Calculated properties

A surface Cu atom (bonded to 9 Cu, and to Cl of the adsorbate; 0.1 Å above the adsorbate-free surface's top heavy atom; one of 3 alike) beside intact adsorbed TaCl5 on Cu(111) (clean surface) (coverage 1.14 per nm²) was studied in r²SCAN ΔSCF on r²SCAN+rVV10 geometries (remark: its lab check passed, but had no case like this), where its Cu 2p3/2 core-level binding energy relative to EF (calibrated against one experimental peak) equals 932.69 eV, its ΔEB(Cu 2p3/2) relative to the substrate line equals -0.11 eV, its Cu 2p3/2 core-level shift excluding final-state screening, relative to the same line of the substrate equals -0.15 eV and its final-state (screening) contribution to the Cu 2p3/2 binding energy shift from the substrate line equals 0.04 eV.